Formula, Theory, C-H separation at the saddle point for the dissociating bond [angstrom], H-O bond length in the transition state (forming bond) [angstrom], "Rigid-slab imaginary frequency at the first-order saddle point, given as a positive number [1/cm]", q_Bader(ads) at the TS [e], ZPE correction to the forward barrier [eV]
the reaction Ru(C6H6)* + O* → Ru(cyclo[CCHCHCHCHCH])* + OH* on Ru(0001), rev-vdW-DF2, 1.47, 1.16, 1105, -0.62, -0.19
cyclo[CH2CHCHCHCH2CHCHCH]* + O* → cyclo[CCHCH2CHCHCHCH2CH]* + OH* on Rh(111), rev-vdW-DF2, 1.48, 1.25, 1609, -0.89, -0.16
elementary step CH2C(C)O* + O* → CHC(C)O* + OH* on Mo(110), rev-vdW-DF2, 1.68, 1.11, 781, -2.65, -0.15